orthorhombic TiTa3Nb2(100) (space group Cmmm, no. 65) by r2SCAN → work function φ 4.65 eV
triclinic Ga8CrTa7F48 (space group P1, no. 1) by r2SCAN → average volume per atom 15.5 Å3/atom